{"formula": "bare Cu(111) slab", "case": "reaction Ru(tmm)(CO)3 → Ru(tmm)(CO)2* + CO* (Ru(tmm)(CO)3 = tricarbonyl(trimethylenemethane)ruthenium) at a full inhibitor layer of benzenethiol (bound by PhSH → C6H5S* + ½ H2; 5.4 per nm²), A = 1.48 nm² per cell", "xc": "r2SCAN+rVV10", "remark": "not checked against measurements; a surface atom is drawn up, over an unknown barrier; from a constrained structure, not a true saddle", "ΔE‡ relative to the separated reactants [eV]": 2.84, "surface reaction barrier starting from the adsorbed state [eV]": 3.24, "ETS(inhibited) − ETS(uninhibited), each at its best site [eV]": 3.60}